DFT results

Within r²SCAN's bands and phonons, by Fröhlich's formula, AlZn2CuSe4 in I-42m, tetragonal is found to have a Fröhlich coupling α of the more strongly coupled carrier, with r2SCAN's phonons of 0.7.

Within r²SCAN+rVV10, Zn2Hg2TeS3 in C2, monoclinic is found to have a bulk modulus of 63 GPa.

Within hybrid DFT (HSE06), AlAsO3 in R-3 is found to have a volume of 14.5 Å³ per atom.

Within r²SCAN+rVV10, TaZrSe4 in P2/m, monoclinic is found to have a formation energy of -1.22 eV per atom.

Ag3FeV2O8 in C2/c was studied in r²SCAN+U, where its calculated least direct gap equals 1.82 eV.

Within GW (G0W0@r²SCAN), Ag2CdSiSeS3 in Cm is found to have a calculated band gap of 1.99 eV.

VNiO4 in Cmcm, orthorhombic was studied in hybrid DFT (HSE06), where its calculated band gap equals 1.00 eV.

Cu2CsP in I41/amd, tetragonal was studied in r²SCAN+rVV10, where its formation energy equals -0.23 eV per atom.

SnZrTe in P4/nmm, tetragonal was studied in DFT (r2SCAN), where its volume equals 24.6 Å³ per atom.

Ag2HgSiTe4 in I-42m was studied in AFQMC on cohesion (against r²SCAN), where its correction by AFQMC to the cohesive energy equals 0.06 eV per atom.

Within DFT (r2SCAN), Mn3Ge5 in P-4n2 is found to have a density of 7.28 g/cm³, an energy above competing phases of 151 meV/atom, a cohesive energy of 3.60 eV/atom and a states at Fermi level of 0.56 per eV per atom.

ilmenite-type SnMgO3 in R-3, rhombohedral was studied in DFT (r2SCAN), where its formation energy equals -2.31 eV per atom.